Within DFT-PBEsol, Sr2ZrTiO6 [#38] (at a pressure of 4 GPa) (remark: doubtful) is found to have an average electron effective mass of 2.03 m_0.